amorphous HfO₂ film on amorphous In₃GaZn₂O₈, O atom (bonded to 2 Hf at 2.08 to 2.10 Å and 1 In at 2.13 Å; 1.9 Å from the defect's centre; 0.9 Å into the amorphous HfO2 from the interface) at an O vacancy (charge +2; 0.7 Å into the amorphous In3GaZn2O8 from the interface) in a stack
functional: r2SCAN ΔSCF on HSE06 geometries
remark: atoms' shifts narrowly missed their lab check; one small model of the interface
core-level O 1s binding-energy shift (relative to the mean line inside the amorphous HfO2 without the defect): 1.00 eV

gaseous AlF, name: aluminium monofluoride
functional: G0W0@ωB97X-D3(BJ)//ωB97X-D3(BJ)
remark: not checked against measurements
binding energy of occupied level 2 (counted from the highest, with levels of like energy grouped): 14.7 eV
binding energy of occupied level 3 (counted from the highest, with levels of like energy grouped): 16.3 eV
binding energy of occupied level 4 (counted from the highest, with levels of like energy grouped): 35.7 eV

ALD surface step N₂H₄* + Cl* → NH₂NH* + HCl* on Ru(0001) with 5.9 nm⁻² of preadsorbed Cl, cell cross-section 1.02 nm^2
functional: r2SCAN+rVV10//rev-vdW-DF2
remark: not checked against measurements
reaction energy (each species adsorbed separately): 1.05 eV

free-standing wurtzite (P6_3mc) GaN(10-10) slab with 6 cation layers, 2×1 cell with bare faces: 1 In substituted for Ga, 33 Å² cell, dopant layer = outermost cation layer
functional: one-shot HSE06 on r2SCAN+rVV10 orbitals and geometries
remark: not checked against measurements; the k-mesh can miss a band edge
ionisation energy (face near the dopants): 5.95 eV
ionisation energy (far face): 6.46 eV
electron affinity (face near the dopants): 3.65 eV
electron affinity (far face): 4.16 eV
computed band gap (counting any surface states): 2.3 eV

one Cr atom on free-standing monolayer 1H-MoSe2 with two neighbouring empty Se columns
functional: RPBE on r2SCAN+rVV10 geometries
remark: not checked against measurements; assumes that the spin changes freely; leaving the opening costs more
barrier to pass through the sheet from where it lands: 0.07 eV
barrier to pass through the sheet from its deepest site: 0.18 eV

In-Ga-Zn oxide (amorphous, 1:1:4 metal atomic ratio), O atom (bonded to 2 Ga and 2 Zn; 3.11 Å from the defect) at interstitial H (charge -1; as H on metal; nearest metals Zn at 1.6 Å, Ga at 2.2 Å, Ga at 2.6 Å, Ga at 3.0 Å and Zn at 3.1 Å)
functional: LAK on r2SCAN geometries
remark: such values missed their lab check; a learned potential made the glass; usually not the lowest form at this charge; includes a lasting rearrangement of the glass
quadrupole coupling C_Q of ¹⁷O: -4.83 MHz

polar Pca2_1 Hf₀.₅Zr₀.₅O₂(001) slab between two RuAl(110) electrodes held at the same potential, 8 cation planes thick, ordered alloy, CsCl-type RuAl strained to fit the film, abrupt single-domain model, polarization counted from cubic fluorite, with 1/2 O added for each outermost cation at its top interface, polarized toward the top interface, at the interface that the polarization points away from
functional: r2SCAN+rVV10
remark: not checked against measurements
areal density of contacts from the film's Zr to the electrode's Ru: 6.3 per nm²
shortest length of contacts from the film's Zr to the electrode's Ru: 2.72 Å
mean length of contacts from the film's Zr to the electrode's Ru: 3.26 Å
areal density of contacts from the film's Hf to the electrode's Ru: 6.3 per nm²
shortest length of contacts from the film's Hf to the electrode's Ru: 2.76 Å
mean length of contacts from the film's Hf to the electrode's Ru: 3.32 Å

a-In-Ga-O (cation ratio In:Ga = 1:1), O atom (neighbours Ga at 1.89 Å (which has 4 O), In at 2.09 Å (5 O), In at 2.22 Å (5 O), In at 2.30 Å (5 O); 2.52 Å from the defect) at an O vacancy holding one H (charge -1; as H on metal; the missing O was bonded to 1 In and 2 Ga; nearest metals Ga at 1.6 Å, Ga at 1.6 Å, In at 2.3 Å, In at 3.4 Å and Ga at 3.6 Å)
functional: LAK on r2SCAN geometries
remark: such values missed their lab check; a learned potential made the glass; metals trap two of the electrons, and in HSE06 such forms are almost never as stable as charge +1
quadrupole coupling C_Q of ¹⁷O: 3.28 MHz
field-gradient asymmetry η: 0.57

4H-SiC (space group P6₃mc), (V(C)–S(C)) defect complex, on a hexagonal C lattice site and a quasi-cubic C lattice site, respectively, total spin moment 1 μB in the +3 charge state and 0 μB in the +2 charge state
functional: r2SCAN
remark: the pair isn't bound at some charges
mass-weighted displacement ΔQ between the charge states (+3/+2): 1.42 amu^½ Å
largest displacement of an atom between the charge states (+3/+2): 0.13 Å

wurtzite GaN (space group P63mc), Mo migration by the interstitial mechanism, path: the lowest for long-range travel within one plane, charge +2
functional: r2SCAN
remark: not checked against measurements
migration barrier: 1.36 eV

amorphous In-Zn oxide (In:Zn = 5:1), In atom (bonded to 6 O; 3.11 Å from the defect) at interstitial H (charge -1; as H on metal; nearest metals In at 1.7 Å, In at 2.5 Å, In at 3.1 Å, In at 3.3 Å and In at 3.4 Å)
functional: r2SCAN
remark: not checked against measurements; a learned potential made the glass; usually not the lowest form at this charge; includes a lasting rearrangement of the glass; without the cell's charged background, about 0.2 eV higher per unit of positive charge; with the core hole its sign may differ
initial-state In 1s binding-energy shift (relative to its element's mean in the defect-free film): -0.06 eV
initial-state In 1s binding-energy shift (relative to the same atom without the defect): 0.08 eV

a-InGaZnO₄ (cooling rate 270 K/ps), O atom (bonded to 2 In and 1 Ga; 3.74 Å from the defect) at an O vacancy with one H 4.6 Å away (charge +1; as H on metal; the missing O was bonded to 1 In and 3 Zn; the metals nearest to the vacant site are Zn at 1.9 Å, Zn at 2.3 Å, In at 2.6 Å, Zn at 2.9 Å and Ga at 3.2 Å)
functional: r2SCAN
remark: such values missed their lab check; a learned potential made the glass; includes a lasting rearrangement of the glass
quadrupole coupling C_Q of ¹⁷O: 4.31 MHz
field-gradient asymmetry η: 0.57

(2×1)-reconstructed Si(100) surface with one Si–OH and one Si–H per dimer, all Si–OH on the same side of the row, N atom (in a molecule with no bond to the surface; bonded to H and 2 Si; accepting an H bond from O, donating an H bond to O) of intact adsorbed SiMe3(NHSiMe3), adsorbate coverage of 0.85 per nm²
functional: r2SCAN+rVV10
remark: the surface is metastable, as it has a lower form
bond length N-H: 1.02 Å
bond length N-Si: 1.76 Å
hydrogen-bond length from H to its acceptor (accepted from O): 1.79 Å
hydrogen-bond length from H to its acceptor (donated to O): 2.22 Å
height above the adsorbate-free surface's top heavy atom: 2.0 Å

clean RuAl(110), C atom (bonded to H, 2 C and Ru, and to Ru of the surface) of intact adsorbed (2,4-dimethylpentadienyl)(ethylcyclopentadienyl)ruthenium, adsorbate coverage of 1.00 per nm²
functional: r2SCAN+rVV10
remark: partly dissociated, with a bond stretched by over 18%
bond length C-H: 1.14 Å
bond length C-C: 1.45 Å
bond length C-Ru: 2.20 Å
bond length C-Ru (to the surface): 2.25 Å
height above the adsorbate-free surface's top heavy atom: 2.4 Å

a-Ga-Zn-O (cation ratio Ga:Zn = 1:5), O atom (neighbours Zn at 1.92 Å (which has 4 O), Zn at 1.97 Å (4 O), Zn at 1.98 Å (5 O), Zn at 2.25 Å (5 O)), lower-energy rearrangement of defect-free quenched sample 7, with a broadening of 1 eV, photon energies calibrated to the peak measured for ZnO
functional: r2SCAN with a full core hole
remark: not checked against measurements; a learned potential made the glass
peak cross-section of the O K-edge absorption (1st of 2 peaks): 1.21 Mb
peak cross-section of the O K-edge absorption (2nd of 2 peaks): 0.63 Mb

V_O near the a-SiO₂/β-Ga₂O₃(010) interface, 0.9 Å from interface 1 on the β-Ga₂O₃ side, 3-fold Ga-coordinated site
functional: HSE06
remark: one site in one model; this method missed its lab check
transition level above valence band of β-Ga2O3 (+2/0): 2.85 eV
transition level below conduction band of β-Ga2O3 (+2/0): 1.35 eV
transition level above valence band of amorphous SiO2 (+2/0): 3.37 eV
transition level below conduction band of amorphous SiO2 (+2/0): 4.10 eV

HfO2 (space group Pca21), C on O's site next to Ta on Hf's site, charge +3, at a 3-fold site of O, C1 symmetry, atom: the defect's C, with 2 O, 1 Ta and 1 Hf as neighbours
functional: r2SCAN
single-atom (Einstein) wavenumber (stiffest axis, with all other atoms held): 905 cm-1
single-atom (Einstein) wavenumber (middle axis, with all other atoms held): 612 cm-1
single-atom (Einstein) wavenumber (softest axis, with all other atoms held): 536 cm-1

amorphous In-Ga-Zn oxide (In:Ga:Zn = 1:2:1), Ga atom (with a share of the trapped electrons; neighbours O at 1.88, 1.92 and 1.98 Å; nearest metal Ga at 2.47 Å; 1.63 Å from the defect) at an O vacancy (charge 0; the missing O was bonded to 1 In and 2 Ga; nearest metals Ga at 1.6 Å, Ga at 1.6 Å, In at 2.9 Å, Ga at 3.1 Å and Zn at 3.1 Å)
functional: r2SCAN
remark: not checked against measurements; a learned potential made the glass; with the core hole its sign may differ
initial-state Ga 1s binding-energy shift (relative to its element's mean in the defect-free film): 0.01 eV
initial-state Ga 1s binding-energy shift (relative to the same atom without the defect): 0.06 eV

MgO (space group Fm-3m), Cu(Mg) defect, charge 0, spin 1/2, about D4h symmetry, nucleus: Mg with 6 O at 2.09 to 2.17 Å, 4.2 Å from the atom with the most spin, mean of 2 alike
functional: DD-PBE0 on HSE06 geometries
remark: the isotropic part lacks core polarization
isotropic ²⁵Mg hyperfine coupling a: -1.25 MHz
axial ²⁵Mg hyperfine coupling b (A∥ = a + 2b): -0.23 MHz

AlH(CH₃) on the Al/Rh-terminated (110) surface of RhAl at an initial CH₂CHCH₂ coverage of 3.0 nm⁻², cell cross-section 1.01 nm^2
functional: r2SCAN+rVV10//rev-vdW-DF2
remark: the same calculation in rev-vdW-DF2 missed its lab check on clean surfaces; a bond is so stretched that an adsorbate may be little more than its pieces
change in adsorption energy from the clean surface (positive if weaker): 0.25 eV

A-type La₂O₃, (Si(La)–N(O)) defect complex, charge 0, at a 4-fold site of O, C1 but nearly Cs symmetry, local vibrational mode: the 3rd highest of 5
functional: PBEsol at r2SCAN's lattice
remark: its lab check passed, but had no case like this
harmonic wavenumber: 736 cm-1

ring-closed CH(CH₂CH₃)CH₂CH₂CH₂CH₂ adsorbed on the aluminum-terminated (100) face of NiAl
functional: RPBE//rev-vdW-DF2
remark: the same calculation in rev-vdW-DF2 missed its lab check
adsorption energy (negative if bound): 0.24 eV
formation energy (against CH4(g) and H2(g)): 5.91 eV

P/Ti(0001) (single adatom)
functional: RPBE
remark: not checked against measurements
adsorption energy from the free atom (negative if bound): -5.194 eV

GeS₂ (amorphous), reaction Ge-S + HCl → Ge-Cl + H-S of one molecule with one Ge-S bond, scission of a representative 2.27 Å bond, with 4 S around the attacked germanium and 2 Ge subtending 82° at the leaving sulfur
functional: PBE0-D3(BJ) on r2SCAN+rVV10 geometries
remark: a learned potential made the glass
computed gap of the cell at Γ (before the molecule comes): 3.00 eV
computed gap of the cell at Γ (with the molecule beside it, before it reacts): 3.04 eV
computed gap of the cell at Γ (in the product): 2.98 eV